r²SCAN run on low-density amorphous InGaZnO4 (5.53 g/cm³), 12 O atoms (those within 4 Å of the defect) at an O vacancy holding one H (charge +1; as H on metal; the missing O was bonded to 1 Ga and 2 Zn; nearest metals Ga at 1.7 Å, Zn at 2.0 Å, Ga at 3.0 Å, Zn at 3.1 Å and Ga at 3.7 Å) (remark: not checked against measurements; a learned potential made the glass; without the cell's charged background, about 0.2 eV higher per unit of positive charge) finished: mean initial-state O 1s binding-energy shift (relative to the same atoms without the defect) = 0.09 eV